## MgAl2O4 in Fd-3m, spinel structure, in shear on (111) along [11-2], other stresses relaxed
r²SCAN results
stiffness of the softest long-wavelength acoustic wave (at 31.5% shear strain): 56.9 GPa

## Si in P63/mmc, hexagonal-diamond structure, in shear on (0001) along [2-1-10], other stresses relaxed
r²SCAN results
stiffness of the softest long-wavelength acoustic wave (at 24.5% shear strain): 4.6 GPa

## tantalum carbide (TaC) in No. 225, under uniaxial tension along [110], all other stress components relaxed
r²SCAN results
remark: past the first instability in r2SCAN
stiffness of the softest long-wavelength acoustic wave (at 10% tensile strain): 131.4 GPa
stiffness of the softest long-wavelength acoustic wave (at 12.5% tensile strain): 113.4 GPa
stiffness of the softest long-wavelength acoustic wave (at 20% tensile strain): 32.7 GPa
stiffness of the softest long-wavelength acoustic wave (at 30% tensile strain): -15.3 GPa

## magnesium fluoride (MgF2) in No. 136, rutile-type, [010] shear of (001) planes, otherwise stress-free
r²SCAN results
stiffness of the softest long-wavelength acoustic wave (at 33.2% shear strain): 7.1 GPa

## Al3Sc in Pm-3m, L12 structure, in biaxial tension in (110), equal strains in the plane, free along its normal
r²SCAN results
remark: past the first instability in r2SCAN
stiffness of the softest long-wavelength acoustic wave (at 14% biaxial strain): 8.9 GPa

## beryllium oxide (BeO) in No. 186, hexagonal wurtzite, tensile loading parallel to [0001], cell otherwise free to deform
r²SCAN results
stiffness of the softest long-wavelength acoustic wave (at 8.8% tensile strain): 98.1 GPa